First-principles data

At the LDA+U level, NiTa2Cl12 (P-1) (-3.6% uniaxial strain along [100]) shows a total magnetic moment per atom of 0.13 μB/atom.
At the r2SCAN+rVV10 level, Ba2CrNbO6 (Fm-3m) (remark: not the ground state) shows a total magnetic moment per atom of 0.30 μB/atom.
According to PBEsol+U, TmCd3 (Pm-3m) has a total magnetic moment per atom of 0.29 μB/atom.
At the HISS level, FePd3Au (Cmcm) shows a total magnetic moment per atom of 0.78 μB/atom.
According to DFT (PBEsol), BaV3O8 (C2/m) (-1% (001) biaxial strain) has a total magnetic moment per atom of 0.08 μB/atom.
At the HISS level, MnCo2In3 (P4/mmm) (remark: doubtful: it relaxed to a cell whose proportions differ from the given one's by over 8%) shows a total magnetic moment per atom of 1.38 μB/atom.
According to r2SCAN+SOC, NbVBr6 (P-31m) has a total magnetic moment per atom of 0.25 μB/atom.
According to DFT (r2SCAN), CrVTiN3 (P3m1) (remark: not the ground state) has a total magnetic moment per atom of 0.66 μB/atom.